Computed values

InGaTe2 (I4/mcm), uniaxial strain ε = -1.5% along [100] by BEEF-vdW (remark: without LO-TO splitting) → top zone-centre optical mode 214 cm^-1
FrGaO2 (I-42d) by PBEsol (remark: without LO-TO splitting) → top zone-centre optical mode 784 cm^-1
SnSi5 (I-4m2) by mBJ → electron effective mass m* 0.31 m₀
CNH6F (R3m), (0001) plane strained biaxially by +1.5%, remaining dimensions unchanged by HSE06+D3 → mean NN distance 1.129 Å, smallest first-neighbour distance of fluorine 1.617 Å, maximum first-shell bond length around fluorine 1.617 Å